{"formula": "HfCl4 adsorbed on α-cristobalite SiO2(101) with 4.9 F per nm²", "case": "molecular adsorption, coverage 0.61 nm⁻²", "xc": "CCSD(T)-corrected RPA+rSE//r²SCAN+rVV10", "remark": "not checked against measurements", "adsorption energy (negative if bound) [eV]": -0.38}
{"formula": "TiN(111) + 1 ML O (next-layer N sites) + 1/3 ML H (on O)", "case": "reaction Mo(MeCp)(CO)2(NO) → Mo(MeCp)(CO)(NO)* + CO (Mo(MeCp)(CO)2(NO) = dicarbonyl(methylcyclopentadienyl)(nitrosyl)molybdenum), 0.93 nm² surface unit cell", "xc": "optB88-vdW//r²SCAN+rVV10", "remark": "r2SCAN+rVV10 missed its lab check on barriers", "activation barrier (from the adsorbed state) [eV]": 1.73, "transition-state energy (relative to the separated reactants) [eV]": 0.71}
{"formula": "bare Co(0001)", "case": "reaction [C4H9S]* + MoO2Cl2 → Cl* + [C4H9S]MoO2Cl* at a full inhibitor layer of butanethiol (bound by BuSH → C4H9S* + ½ H2; 6.1 per nm²), less one molecule per cell,, 1.47 nm² cell, gas at 10 Pa", "xc": "transition-state theory on rev-vdW-DF2//r²SCAN+rVV10", "remark": "not checked against measurements; a higher saddle may lie on the way; no saddle was found; the product can fall back, so it assumes a further step that takes 1 s; the products lie above the transition state; with estimated vibrations", "log10 of the net rate per site in s⁻¹, ignoring competing reactions (250 °C)": -3.8, "log10 of the net rate per site in s⁻¹, ignoring competing reactions (400 °C)": -4.1, "log10 of the net rate per site in s⁻¹, ignoring competing reactions (550 °C)": -5.7}
{"formula": "gas-phase reaction NbF5(AsH3) → NbF5 + AsH3", "xc": "PBE0-D3(BJ)", "remark": "not checked against measurements", "bond dissociation enthalpy at 298 K [kJ/mol]": 35.1, "reaction entropy at 298 K and 1 bar [J/(mol K)]": 144}
{"formula": "neutral complex [Zr(OH)4(H2O)2] in water", "case": "distorted octahedron, spin multiplicity 1", "xc": "ωB97M-V/SMD//B3LYP-D4 with no outer waters", "intrinsic atomic orbital charge on Zr [e]": 1.71, "mean intrinsic atomic orbital charge per water ligand [e]": 0.15, "mean intrinsic atomic orbital charge per hydroxide ligand [e]": -0.51, "intrinsic atomic orbital charge on the most positive H [e]": 0.434}
{"formula": "gaseous Co(SiCl3)(CO)⁺", "case": "doublet, rearranged, cation of: carbonyl(trichlorosilyl)cobalt", "xc": "ωB97X-D3(BJ)", "Hirshfeld charge on the Co atom [e]": 0.31, "Hirshfeld spin population on the Co atom": 1.29}
{"formula": "Ga-doped SrTiO3 perovskite with 1 Ga on Ti sites and 1 interstitial hydrogen per 8 f.u.", "case": "stress-free Pm cell, most stable ordering found, pseudocubic frame with a ≤ b ≤ c, single-domain state at 0 K, strain held fixed", "xc": "r²SCAN+rVV10 with PBEsol's Born charges and ε∞", "remark": "this method missed its lab check; a very soft mode makes the permittivity uncertain along one axis; functionals disagree over twofold along one direction; functionals disagree on whether it's polar; the cell is polar, so this may be a frozen ferroelectric's response; its symmetry isn't settled; omits the quantum motion that keeps real SrTiO3 non-polar", "mean static permittivity": 1700, "static permittivity along a": 120, "static permittivity along b": 104, "static permittivity along c": 4880}
{"formula": "single gas-phase pair of neutral N and Ga atoms", "case": "most stable electronic state found, E = 0 for the dissociated atoms", "xc": "scalar-relativistic Hartree-Fock", "remark": "not checked against measurements", "interaction energy (1.5 Å apart) [eV]": 2.339, "interaction energy (1.6 Å apart) [eV]": 1.041}
{"formula": "AlSb", "sg": "F-43m", "case": "Ta on Al's site", "xc": "G₀W₀@r²SCAN + r²SCAN+rVV10 relaxation energies", "remark": "spin-orbit coupling matters here, and is left out; less sure for a partly filled d or f shell; a charge may not be stable; not converged with the cell's size; not checked against measurements", "transition level above valence band (+2/+1) [eV]": 0.23}
{"formula": "zinc-blende ZnS(110), with one H2S for each top Zn, a third of them split into SH and H", "case": "etch step *Zn + *SH + HBr(g) → *Zn-Br + H2S(g) (HBr turning SH into H2S), 1.22 nm² cell", "xc": "RPBE//r²SCAN+rVV10", "remark": "not checked against measurements; a barrierless path may exist; the reference surface relaxed to a lower form; the saddle covers only part of the step", "activation barrier (from an intermediate) [eV]": 0.43, "transition-state energy (relative to the separated reactants) [eV]": 0.44}
{"formula": "rutile MgF2", "sg": "P42/mnm", "case": "interstitial Zn", "xc": "DD-RSH-CAM", "remark": "a lower state may be missing; the guest may have taken a host atom's site; this method missed its lab check on levels", "emission width at 300 K (hole capture at charge +1) [eV]": 1.09}
{"formula": "single gas-phase pair of neutral As and Rh atoms", "case": "spin-polarized (unrestricted), lowest state found", "xc": "scalar-relativistic Hartree-Fock", "remark": "unlike r2SCAN's", "net number of unpaired spins (1 Å apart)": 4, "net number of unpaired spins (1.3 Å apart)": 2, "net number of unpaired spins (1.4 Å apart)": 2, "net number of unpaired spins (1.5 Å apart)": 2, "net number of unpaired spins (1.6 Å apart)": 2, "net number of unpaired spins (1.8 Å apart)": 4}
{"formula": "molybdenum at a Σ5 coincidence-site-lattice symmetric tilt boundary in fcc Rh, (210) plane and [001] tilt axis", "case": "substitutional solute on the Rh site, 6.19 atoms nm⁻²", "xc": "LAK + Landauer transport", "remark": "the same calculation in r2SCAN missed its lab check on pure metals' clean boundaries; may not be converged", "specific resistance added to the clean boundary's [fΩ m²]": 0.355, "specific resistance [fΩ m²]": 0.656, "mean electron reflection probability [%]": 60.9, "Landauer conductance per area [×10¹⁵ S/m²]": 0.9283}
{"formula": "amorphous InGaZnO4", "case": "O atom (bonded to 2 In and 2 Zn; 2.97 Å from the defect) at an O vacancy holding one H (charge -1; as H on metal; the missing O was bonded to 1 In, 1 Ga and 1 Zn; nearest metals In at 1.8 Å, Zn at 1.9 Å, Ga at 2.1 Å, In at 2.7 Å and In at 3.5 Å)", "xc": "LAK on r²SCAN geometries", "remark": "such values missed their lab check; a learned potential made the glass; it may ionize in a larger cell; metals trap two of the electrons, and in HSE06 such forms are almost never as stable as charge +1", "quadrupole coupling C_Q of ¹⁷O [MHz]": -2.75}
{"formula": "CH3* on Pt(111)", "case": "1.29 nm² surface supercell", "xc": "rev-vdW-DF2", "work function (10.1 per nm²) [eV]": 4.68, "mean Bader charge per adsorbate (10.1 per nm²) [e]": -0.06, "work function (10.9 per nm²) [eV]": 4.65, "mean Bader charge per adsorbate (10.9 per nm²) [e]": -0.06}
{"formula": "amorphous In-Ga oxide (In:Ga = 1:1)", "case": "In atom (bonded to 6 O; 3.54 Å from the defect) at interstitial H (charge -1; as H on metal; nearest metals Ga at 1.6 Å, Ga at 2.0 Å, Ga at 2.8 Å, In at 3.2 Å and In at 3.2 Å)", "xc": "r2SCAN meta-GGA", "remark": "such values missed their lab check, which had only other elements; a learned potential made the glass; usually not the lowest form at this charge", "quadrupole coupling C_Q of ¹¹⁵In [MHz]": -155, "field-gradient asymmetry η": 0.74}
{"formula": "Mg/Ti co-substituted wurtzite AlN with cation-site fractions of 16.7% Mg and 16.7% Ti", "case": "(0001) film, +1% epitaxial strain, one Al32Mg8Ti8N48 SQS supercell", "xc": "r²SCAN+rVV10", "density [g/cm³]": 3.290, "effective polar phonon frequency (perpendicular to c) [cm-1]": 615, "effective polar phonon frequency (along c) [cm-1]": 531}
{"formula": "In-Ga-Zn oxide (amorphous, 4:2:3 metal atomic ratio)", "case": "In atom (bonded to 5 O and 1 H; to 6 O without the defect; 2.16 Å from the defect) at an O vacancy holding two H (charge 0; as two H on metals; the missing O was bonded to 4 In; nearest metals In at 2.1 Å, In at 2.2 Å, In at 2.6 Å, In at 2.6 Å and In at 3.3 Å)", "xc": "r2SCAN meta-GGA", "remark": "such values missed their lab check, which had only other elements; a learned potential made the glass", "quadrupole coupling C_Q of ¹¹⁵In [MHz]": -187, "field-gradient asymmetry η": 0.56}
{"formula": "anatase polymorph of TiO2 with 1 O-site vacancy and substitution of 2 Ti by Al per 8 formula units", "case": "lowest arrangement found, (101) film at +2% biaxial strain, space group P-1, the ideal anatase cell's axes", "xc": "r²SCAN+rVV10", "remark": "not checked against measurements; for one orientation of the dopants", "lattice constant a [Å]": 3.350, "lattice constant b [Å]": 3.695, "lattice constant c [Å]": 10.454, "volume per formula unit [Å³]": 31.42, "largest deviation of a cell angle from 90° [degrees]": 12.7}
{"formula": "slab model of the monoclinic HfO2 (110) surface (P21/c, free-standing, 5 cation layers)", "case": "clean slab", "xc": "r²SCAN on r²SCAN+rVV10 geometries", "remark": "not checked against measurements", "surface energy (mean of both faces) [J/m²]": 1.87, "energy relative to the bulk monoclinic (P21/c) phase [meV per cation]": 885.9, "magnitude of the difference between its faces' vacuum levels [eV]": 0.04}
{"formula": "ionizing electron–Sb(SiH3) collision yielding SiH3⁺ + Sb + 2e in the gas phase", "xc": "ωB97M-V//ωB97X-D3(BJ)", "remark": "not checked against measurements", "thermochemical threshold energy at 0 K [eV]": 10.22}
{"formula": "layered hexagonal GaN doped with 16.7 cat% Lu, held flat", "case": "epitaxially strained to the (0001) plane of the wurtzite phase at +2% biaxial strain, single Ga40Lu8N48 SQS", "xc": "DFT (PBEsol)", "remark": "not checked against measurements", "lattice constant a [Å]": 3.334, "lattice constant c [Å]": 4.850}
{"formula": "reaction of adsorbed Al(CH3)3F with adsorbed TiF3 to give adsorbed Al(CH3)2F and adsorbed Ti(CH3)F3 on Al-terminated γ-TiAl(110)", "xc": "optB88-vdW//rev-vdW-DF2", "remark": "this method puts whole depositions too far uphill", "reaction energy (each species adsorbed separately) [eV]": -0.91}
{"formula": "In-Ga-Zn oxide (amorphous, 2:1:1 metal atomic ratio)", "case": "Zn atom (bonded to 4 O; 2.76 Å from the defect) at an O vacancy (charge +2; the missing O was bonded to 1 In, 1 Ga and 2 Zn; nearest metals Zn at 1.9 Å, In at 2.4 Å, Zn at 2.8 Å, Ga at 2.8 Å and Ga at 3.6 Å)", "xc": "r2SCAN meta-GGA", "remark": "not checked against measurements; a learned potential made the glass; includes a lasting rearrangement of the glass; without the cell's charged background, about 0.2 eV higher per unit of positive charge; with the core hole its sign may differ", "initial-state Zn 1s binding-energy shift (relative to its element's mean in the defect-free film) [eV]": 0.31, "initial-state Zn 1s binding-energy shift (relative to the same atom without the defect) [eV]": 0.10}
{"formula": "amorphous MoO3 with 4.1 OH/nm² (model of the native oxide on Mo)", "case": "reaction O-H* + Ru(EtCp)2 → O-Ru(EtCp)* + EtCpH (Ru(EtCp)2 = bis(ethylcyclopentadienyl)ruthenium), 1.46 nm² surface unit cell", "xc": "optB88-vdW//r²SCAN+rVV10", "remark": "r2SCAN+rVV10 missed its lab check on barriers; one patch of a glass that a learned potential made", "transition-state energy (relative to the separated reactants) [eV]": -0.36}
{"formula": "O-deficient site (V_O) with added N close to the a-HfO2/a-In3GaZn2O8 interface", "case": "distance from interface 1 into the amorphous In3GaZn2O8: 0.5 Å", "xc": "HSE06 hybrid DFT", "remark": "one site in one model; not checked against measurements", "binding energy (positive if bound) relative to a free N atom (charge +1 before and after) [eV]": 3.75, "binding energy (positive if bound) relative to a free N atom (charge 0 before and after) [eV]": 3.62}
{"formula": "interstitial F at the coincidence interface of Al3Sc(111) with Ti(0001)", "case": "one solute atom per 0.87 nm², matched at 1:4 surface cells, rotated by 0°, Ti strained by -1.6% and -1.6%", "xc": "r2SCAN meta-GGA", "remark": "not checked against measurements; an idealized interface, with no sites tried inside the Ti; the conductor would break within itself first", "free-surface segregation energy from an interstitial site in bulk Al3Sc (negative if bound) (solute on the Al3Sc fracture surface) [eV]": -2.55}
{"formula": "near-interfacial (V_O + 2 H) defect in the a-Al2O3/bixbyite In2O3(001) heterostructure", "case": "in bixbyite In2O3, 0.0 Å from interface 1", "xc": "r2SCAN meta-GGA", "remark": "one site in one model; the passivant doesn't stay bonded at the defect; its depth differs with its charge; this method missed its lab check", "O-H bond length (charge state +4) [Å]": 0.979, "harmonic O-H stretch wavenumber (charge state +4) [cm-1]": 3452, "anharmonic O-H stretch wavenumber (charge state +4) [cm-1]": 3192, "harmonic O-D stretch wavenumber (charge state +4) [cm-1]": 2513, "anharmonic O-D stretch wavenumber (charge state +4) [cm-1]": 2376}
{"formula": "surface decomposition of CH3CH2CHC* to CH3CHCHC* + H* on the Si termination of TiSi2(111) in the C54 phase", "xc": "harmonic transition-state theory on r²SCAN+rVV10//rev-vdW-DF2", "remark": "the same calculation in rev-vdW-DF2 missed its lab check on barriers", "log10 of the forward rate constant in s⁻¹ (200 °C)": 2.2, "log10 of the forward rate constant in s⁻¹ (300 °C)": 4.0, "log10 of the forward rate constant in s⁻¹ (400 °C)": 5.2, "log10 of the backward rate constant in s⁻¹ (300 °C, per site at unit coverages)": 5.7}
{"formula": "ruthenium (Ru)", "sg": "P6_3/mmc", "case": "Sn on Ru's site at the prismatic ⟨a⟩ edge dislocation, Burgers vector b = 1/3⟨11-20⟩, dislocation line ∥ [0001], glide plane (1-100), defect spacing along the line 8.5 Å", "xc": "RPBE on PBEsol geometries", "remark": "the same calculation in r2SCAN missed its lab check in other metals", "binding energy to the dislocation (positive if they attract) [eV]": 1.87}
{"formula": "an extra Cs atom in amorphous SiO2", "case": "charge +1, mean over cells", "xc": "r2SCAN meta-GGA", "remark": "a learned potential made the glass", "Bader charge of Cs (at the start of migration) [e]": 0.94, "net spin moment (at the start of migration) [μB]": 0, "distance from Cs to its nearest atom (at the start of migration) [Å]": 3.23, "strain energy of the glass (at the start of migration) [eV]": 0.19}
{"formula": "ruthenium aluminide (RuAl)", "sg": "Pm-3m", "case": "free-standing 0.63 nm thick (110) film, slab of 3 atomic layers, ordered N adlayer (7.9 atoms/nm²) on the top surface, 300 K, transport along [001]", "xc": "PBEsol on rescaled r²SCAN geometries", "remark": "not checked against measurements", "ballistic conductance per width [G₀/nm]": 6.64, "ballistic conductance per cross-sectional area [×10¹⁵ S/m²]": 0.814, "ratio to the bulk's ballistic conductance per area": 0.636, "ratio to the bulk's conductivity (at the same constant relaxation time)": 0.369, "ratio to the clean film's ballistic conductance (along the same crystal direction)": 0.751}